| formula | case | method | remark | result |
|---|---|---|---|---|
| α-cristobalite SiO<sub>2</sub>(101) with 4.9 Q³ silanols/nm² | N atom (in C6H20HfN3O3Sn; bonded to 2 C, Sn and Hf) of the adsorbed product of the step Hf-O-H* + Sn(NMe2)4 → Hf-O-Sn(NMe2)3* + HNMe2 (earlier: HfCl4 binds at O-H and loses Cl as HCl, then H2O replaces the grafted group's Cl with OH, releasing HCl (three times)), coverage 0.61 × 10¹⁴ cm⁻² | HSE06 ΔSCF on r2SCAN+rVV10 geometries | its lab check passed, but had no case like this; the product may have lower forms | N 1s core-level binding energy (CLBE, from the surface's pre-adsorption vacuum level, aligned to one measured peak) 404.70 eV |
| Si<sub>3</sub>N<sub>4</sub>(0001) (β phase, NH<sub>2</sub>: 6.0 nm⁻², NH: 6.0 nm⁻²) | surface N atom (bonded to 2 H and Si, and to Zr of the adsorbate; donating an H bond to N; level with the adsorbate-free surface's top heavy atom; one of 3 alike) beside the adsorbed product of the step N-H* + ZrCl4 → N-ZrCl3* + HCl, coverage 0.67 × 10¹⁴ cm⁻² | PBEsol ΔSCF on r2SCAN+rVV10 geometries | its lab check passed, but had no case like this; the product may have lower forms | N 1s core-level binding energy (CLBE, from the surface's pre-adsorption vacuum level, aligned to one measured peak) 402.17 eV; nitrogen 1s core-electron binding energy shift (ΔCEBE) from the same level in the substrate 1.62 eV |
| orthorhombic Hf<sub>0.5</sub>Zr<sub>0.5</sub>O<sub>2</sub> sandwiched between two TiN(111) electrodes with 5.6 extra O/nm² | N atom (bonded to 5 Ti at 1.98 to 2.29 Å; 1.9 Å from the defect's centre; 0.7 Å into the electrode from the electrode's outer plane that the polarization points towards) at interstitial H (2.6 Å into the electrode from the electrode's outer plane that the polarization points towards) in a stack | LAK ΔSCF on r2SCAN geometries | atoms' shifts narrowly missed their lab check; one small model of the interface; the oxide has a head-to-head domain wall | binding energy of the nitrogen 1s core level from the Fermi energy, calibrated using one experimental line 397.08 eV; N 1s binding energy shift with respect to the average peak position within the electrode without the defect 0.18 eV |
| AlN(0001) with its top Al layer fully capped by NH<sub>2</sub> and NH<sub>3</sub> in a 3:1 ratio | surface N atom (bonded to 2 H and Al, and to B of the adsorbate; donating 3 H bonds to N; 0.2 Å above the adsorbate-free surface's top heavy atom) beside intact adsorbed BCl3, coverage 1.00 × 10¹⁴ cm⁻² | r2SCAN ΔSCF on r2SCAN+rVV10 geometries | its lab check passed, but had no case like this; the slab has an unscreened polarization field; the slab's own field lowers the top's lines by roughly 0.55 eV against the substrate's | N 1s core-level binding energy (CLBE, from the surface's pre-adsorption vacuum level, aligned to one measured peak) 402.68 eV; nitrogen 1s core-electron binding energy shift (ΔCEBE) from the same level in the substrate 1.98 eV; N 1s BE shift from the substrate line (initial-state part only) 1.33 eV |